Simulation summary

Task: estimate the DFT (PBEsol) result for intermetallic CoPt8 [I4/mmm, tetragonal] (-0.75% biaxial strain in the (001) plane).
Answer: frequency of the lowest Γ-point optical mode (negative values denote imaginary frequencies) 91.66 1/cm

Task: estimate the PBE0-1/3 result for In2GaAlO6 [P-6m2] (at 10 GPa).
Answer: computed band gap 5.4 eV

Q: What does DFT (PBEsol) give for FeCo2Sn4 [I4/mmm]?
A: The computed band gap is 0.0 eV.

Task: estimate the DFT-LDA result for galena (PbS) [Fm-3m, cubic] (+0.5% uniaxial strain along [110]) (remark: doubtful: the gap is so narrow that the bands may be crossed or inverted).
Answer: computed direct gap Eg,dir 0.052 eV
Experiment gives unstrained PbS (rocksalt, Fm-3m) a smallest direct gap of 0.41 eV (300 K).

Task: estimate the LAK result for CaMo2O4 [I41/amd] (+3.6% uniaxial strain along [100]).
Answer: computed band gap 1.2 eV

Q: What does DFT (r2SCAN) give for Mg2SnSiAs4 [I-4]?
A: The effective mass of electrons is 0.14 m_e.

Task: estimate the hybrid DFT (HSE06) result for ZnTlAlSe3Te [P1] (-1.5% biaxial strain in the (001) plane, other dimensions held).
Answer: frequency of the lowest Γ-point optical mode (negative values denote imaginary frequencies) 57.43 1/cm

Q: What does HSEsol give for LaMgAg [I4/mmm]?
A: The computed band gap is 0.0 eV.

Q: What does DFT (PBEsol) give for the aluminum hafnium nitride Al2HfN [Immm, orthorhombic]?
A: The transverse wave speed cT in a polycrystalline solid is 3.219 km/s and the Debye temperature from elastic wave velocities is 441.3 K.

Q: What does DFT (r2SCAN) give for Mg2SrBaSeS3 [Pmm2, orthorhombic]?
A: The formation energy is -2.0 eV per atom.

Q: What does WC give for cubic double perovskite MnSr2TeO6 (remark: not the ground state)?
A: The magnetization M is 0.5 μB/atom.

Q: What does DFT (PBEsol) give for NiV [Pm-3m] (on the lattice of MoV)?
A: The computed band gap is 0.0 eV.